DFT results

rVV10 predicts that neutral As_In (next to 1 As and 5 Br) in a sheet of Bi₂In₂As₃Br₃ (20-atom cell) has a calculated widest gap in the density of states around EF of 0.482 eV and a calculated energy of the lowest unoccupied state relative to the highest occupied state of 0.482 eV.